Computed values

* amorphous InGaZnO4 (cooled at 270 K/ps), Ga atom (bonded to 5 O at 1.83 to 2.05 Å), defect-free, quenched sample 8: r²SCAN (remark: such values missed their lab check; a learned potential made the glass) C_Q(⁷¹Ga) -17.1 MHz, η_Q 0.48